According to r2SCAN+rVV10, a surface Ta atom (bonded to 10 Ta, and to 2 Cl of the adsorbate; level with the adsorbate-free surface's top heavy atom) beside reacted WCl5 (split into ClW (on Ta) and 4 × Cl (on Ta)) on bare (110)-oriented tantalum surface (coverage 0.81 per nm²) (remark: other products may be lower) has a lower end of the Ta–Ta bond-length range of 2.75 Å, a length of the longest tantalum–tantalum bond of 3.33 Å, a d_min(Ta_surf–Cl_ads) of 2.52 Å and a distance from Ta to its farthest bonded Cl neighbour in the adsorbate of 2.89 Å.